Calculated properties

We ran r2SCAN+rVV10 on the Bi(01$\bar{1}$2)/1L-PtTe$_{2}$ junction and found that its sheet-to-surface distance is 3.266 Å and its shift of the vacuum level caused by the 2D overlayer is 0.426 eV.
We ran r2SCAN+rVV10 on Ru(0001) on a Sr-terminated SrVO$_{3}$(001) (cubic perovskite type) substrate and found that its separation between the metal and substrate slabs is 3.22 Å.
We ran r2SCAN+rVV10 on the W(100)/1L-GeSe junction (remark: the sheet didn't stay whole) and found that its sheet-to-surface distance is 1.375 Å.
When CuZn(110) on a KBr(001) (rock salt type) substrate is calculated with r2SCAN+rVV10, the separation between the metal and substrate slabs is 3.22 Å.
We ran r2SCAN+rVV10 on Sb(0001) on a BaWO$_{4}$(101) (scheelite type) substrate and found that its separation between the metal and substrate slabs is 2.96 Å.
We ran r2SCAN+rVV10 on monolayer MoO$_{3}$ stacked on monolayer WSi$_{2}$N$_{4}$ (remark: unreliable, as it has next to no gap) and found that its separation between the two sheets is 2.802 Å.
We ran r2SCAN+rVV10 on W(110) on LiAlO2(100) (γ-LiAlO2 structure) and found that its separation between the metal and substrate slabs is 1.94 Å.
We ran r2SCAN+rVV10 on Sb(0001) on Li2CO3(001) (zabuyelite structure) and found that its separation between the metal and substrate slabs is 3.08 Å.
When Au(001) on a KCl(001) (rock salt type) substrate is calculated with r2SCAN+rVV10, the separation between the metal and substrate slabs is 2.95 Å.